Calculated properties

r²SCAN predicts that La$_2$Ni$_3$GaGe$_4$ (P$\bar{4}$m2) has a nearest neighbours (Ni–Ge) of 2.40 Å, a nearest neighbours (Ga–Ge) of 2.54 Å and a nearest neighbours (La–Ge) of 3.19 Å.

r2SCAN+rVV10 predicts that Zn$_3$PAt$_3$ (Pm) has a nearest neighbours (Zn–P) of 2.29 Å and a nearest neighbours (Zn–At) of 2.69 Å.

r²SCAN gives RuSeS (Fdd2) a nearest neighbours (Ru–S) of 2.36 Å and a nearest neighbours (Ru–Se) of 2.43 Å.

r2SCAN+rVV10 gives Rb2YUS4 (P2/m) a nearest neighbours (Y–S) of 2.77 Å, a nearest neighbours (U–S) of 2.82 Å and a nearest neighbours (Rb–S) of 3.29 Å.

r2SCAN+U+rVV10 gives Rb$_2$NaTiCl$_6$ (Immm) a nearest neighbours (Ti–Cl) of 2.42 Å, a nearest neighbours (Na–Cl) of 2.67 Å and a nearest neighbours (Rb–Cl) of 3.58 Å.

r2SCAN+U predicts that WSi$_2$O$_6$ (C2/c) has a nearest neighbours (Si–O) of 1.60 Å and a nearest neighbours (W–O) of 1.97 Å.

r2SCAN+rVV10 predicts that TcCl$_2$F$_2$ (Immm) has a nearest neighbours (Tc–F) of 1.90 Å and a nearest neighbours (Tc–Cl) of 2.34 Å.

r²SCAN gives Sr$_2$Ni$_4$BiSb$_3$ (P$\bar{4}$m2) a nearest neighbours (Ni–Sb) of 2.55 Å, a nearest neighbours (Ni–Bi) of 2.63 Å and a nearest neighbours (Sr–Ni) of 3.33 Å.

r2SCAN+rVV10 gives Sr2PtP (P21/m) a nearest neighbours (Pt–P) of 2.44 Å, a nearest neighbours (Sr–P) of 3.03 Å and a nearest neighbours (Sr–Pt) of 3.03 Å.

r²SCAN gives Ca3CuZn3 (C2/m) a nearest neighbours (Cu–Zn) of 2.50 Å, a nearest neighbours (Zn–Zn) of 2.55 Å and a nearest neighbours (Ca–Zn) of 3.04 Å.

r²SCAN gives MoRu$_3$Ga$_2$ (P4/mmm) a nearest neighbours (Ru–Ga) of 2.58 Å and a nearest neighbours (Mo–Ru) of 2.65 Å.

r²SCAN gives Tm$_2$In (P6$_3$/mmc) a nearest neighbours (Tm–In) of 3.05 Å and a nearest neighbours (Tm–Tm) of 3.31 Å.

r2SCAN+U predicts that Cu2In2O5 (P2/c) has a nearest neighbours (Cu–O) of 1.92 Å and a nearest neighbours (In–O) of 2.13 Å.

r²SCAN gives Sc6ZrIn3 (P21/m) a nearest neighbours (Sc–In) of 3.00 Å, a nearest neighbours (Sc–Zr) of 3.07 Å and a nearest neighbours (Sc–Sc) of 3.12 Å.

r²SCAN gives Li3Se6Tb2Tm (C2/m) a nearest neighbours (Li–Se) of 2.82 Å, a nearest neighbours (Tm–Se) of 2.82 Å and a nearest neighbours (Tb–Se) of 2.86 Å.

r²SCAN predicts that Pd3Ga (I4/mcm) has a nearest neighbours (Pd–Ga) of 2.52 Å.

r²SCAN gives NaAcCr$_2$O$_8$ (I$\bar{4}$m2) a nearest neighbours (Cr–O) of 1.64 Å, a nearest neighbours (Ac–O) of 2.52 Å and a nearest neighbours (Na–O) of 2.53 Å.

r²SCAN gives CrNiPd$_{14}$ (Amm2) a nearest neighbours (Ni–Pd) of 2.63 Å, a nearest neighbours (Cr–Pd) of 2.65 Å and a nearest neighbours (Pd–Pd) of 2.71 Å.

r2SCAN+rVV10 gives Sb$_{16}$Se$_3$ (R$\bar{3}$m) a nearest neighbours (Sb–Se) of 2.85 Å and a nearest neighbours (Sb–Sb) of 2.90 Å.

r2SCAN+rVV10 gives MgIn$_5$Se$_8$ (F$\bar{4}$3m) a nearest neighbours (Mg–Se) of 2.59 Å and a nearest neighbours (In–Se) of 2.64 Å.

r²SCAN gives HfNbMn$_4$ (F$\bar{4}$3m) a nearest neighbours (Mn–Mn) of 2.54 Å, a nearest neighbours (Hf–Mn) of 2.98 Å and a nearest neighbours (Nb–Mn) of 2.98 Å.

r²SCAN gives NaNpGeO$_5$ (C2/c) a nearest neighbours (Ge–O) of 1.75 Å, a nearest neighbours (Np–O) of 2.08 Å and a nearest neighbours (Na–O) of 2.37 Å.

r2SCAN+U predicts that LiCe$_3$(PO$_4$)$_4$ (P1) has a nearest neighbours (P–O) of 1.51 Å, a nearest neighbours (Li–O) of 2.03 Å and a nearest neighbours (Ce–O) of 2.25 Å.

r²SCAN gives Mg$_2$Ag$_8$Au (C2/m) a nearest neighbours (Mg–Ag) of 2.85 Å and a nearest neighbours (Ag–Au) of 2.89 Å.